Compound & System & Functional & Remark & Result \\
\hline
atomic H adsorbed on fluorinated α-Al2O3(0001), with 5.1 terminal F and 5.1 bridging F per nm² & adsorbate density 0.73 nm^-2 & ωB97M-V//r2SCAN+rVV10 & not checked against measurements & adsorption energy (negative if bound) 0.06 eV; E_ads (vs. ½ H2) 2.42 eV \\
ZnMe2 adsorbed on α-cristobalite SiO2(101) with 4.9 single silanols per nm² & coverage 0.61 per nm², intact & rev-vdW-DF2//r2SCAN+rVV10 & the same calculation in r2SCAN+rVV10 missed its lab check & adsorption energy (negative if bound) -0.38 eV \\
W(NtBu)2(NMe2)2 adsorbed on Si(110), with one H on each top Si atom & coverage 0.60 × 10¹⁴ cm⁻², molecular state & RPBE-D3//r2SCAN+rVV10 & not checked against measurements & adsorption energy (negative if bound) -0.64 eV \\
hexafluoroacetylacetone (enol) adsorbed on fluorinated monoclinic HfO2(-111), with 18.3 F per nm² & coverage 0.76 × 10¹⁴ cm⁻², molecular state & rev-vdW-DF2//r2SCAN+rVV10 & not checked against measurements; the surface is metastable, as it has a lower form; a bond of the surface opens & adsorption energy (negative if bound) -0.63 eV \\
N2 adsorbed on Mo(110) precovered with 10.7 F per nm² & 1.12 nm² cell & r2SCAN+rVV10//rev-vdW-DF2 & the same calculation in rev-vdW-DF2 missed its lab check on clean surfaces; the layer rearranges into a higher form than its reference, and a lower one may exist; the layer has a lower arrangement that the search missed & adsorption energy E_ads (negative = bound) -1.22 eV; adsorption energy penalty vs. the clean surface (positive = weaker binding) 0.58 eV \\